Ag2CdGeSeTe3 (Aem2), Cm order with 42% unlike pairs | DFT (PBEsol) | formation energy -0.14 eV per atom
Mo₂NbVSe₈ (Pmm2, No. 25) | DFT-LDA (remark: doubtful: it includes the strain energy of another functional's geometry) | formation energy -0.73 eV per atom
zinc-blende CdS (F4̄3m, No. 216), +1.5% [110]/[001] shear strain | r2SCAN+D4 | computed smallest direct gap 1.539 eV [measured: unstrained CdS (sphalerite, F-43m): band gap 2.4 eV]
HfZr₃O₈ (P1, No. 1) | AM05 (remark: doubtful: it includes the strain energy of another functional's geometry) | formation energy -3.42 eV per atom
Ca₂MgCu₂ (Immm, No. 71) | DFT (PBEsol) | volume 22.2 Å³ per atom
RhSn (P2₁3, No. 198) | r2SCAN meta-GGA | lattice constant a 5.160 Å | density 10.71 g/cm³ | mean distance to the nearest neighbour 2.699 Å | shortest distance from Sn to its first shell of neighbours 2.699 Å | longest distance from Sn to its first shell of neighbours 3.201 Å [measured: a = 5.131 Å (FeSi type (B20), X-ray diffraction)]
Fe2Pt3Pd7 (C2/m) | EAM (force field) | volume 14.1 Å³ per atom
4H-SnS₂, at 2 GPa | HSE06+D3(BJ) | onset of strong absorption (10 per μm) 3.179 eV | reflectance at 589 nm 22.77 % | refractive index at 589 nm 2.825 | extinction coefficient at 589 nm 0.000 | refractive index at 193 nm 3.009 | extinction coefficient at 193 nm 1.843 [measured: SnS2 (P-3m1) at ambient pressure: refractive index 2.16 (at 589 nm, least principal value)]
GdNi₂P₂ (I4/mmm, No. 139), uniaxial strain ∥ [100]: -1.6% | r2SCAN meta-GGA | density of states within about 0.2 eV of the Fermi level 0.298 states/eV per atom | spin polarisation near the Fermi level 1.33 % | largest spin moment on one atom 6.780 μB
Ge₂Si₁₁C (Imm2, No. 44), under biaxial strain of +0.8% in the (100) plane | r2SCAN meta-GGA | longest distance from C to its first shell of neighbours 2.133 Å | strain normal to the (100) plane -0.401 %
CdSnP₂ (P4̄m2, No. 115) | PBEsol0 (remark: doubtful: it includes the strain energy of another functional's geometry) | energy relative to the I-42d order 26.00 meV/atom
C₂Br₄ (P2₁/c, No. 14), at 2 GPa | vdW-DF-C09 | computed band gap 3.20 eV
Ti₃Pd₂PtIn₃ (P6̄2m, No. 189) | r2SCAN+rVV10 | formation energy -0.55 eV per atom
C14H10 (P21) | r2SCAN+D3(BJ) | longest distance from H to its first shell of neighbours 1.085 Å
Zn4S3Te (R3m), at 4 GPa | DFT (PBEsol) | volume 20.2 Å³ per atom
HfTiO4 (P-421m), +1% biaxial strain in the (001) plane | DFT-LDA | volume 11.3 Å³ per atom